First-principles data

When sodium yttrium tetrafluoride (NaYF₄) (space group No. 166) (at a pressure of 7.5 GPa) is calculated with LDA, the lattice parameter along the a axis is 3.763 angstrom, the unit-cell parameter c is 17.19 angstrom, the calculated density is 4.439 g/cm^3, the mean nearest-neighbor separation is 2.178 angstrom, the shortest F nearest-neighbour distance is 2.091 angstrom and the longest center-to-vertex distance in the F coordination polyhedron is 2.660 angstrom. Experimentally, NaYF4 (β, fluorite structure, Fm-3m) at ambient pressure has a density of 3.87 g/cm³ (298 K).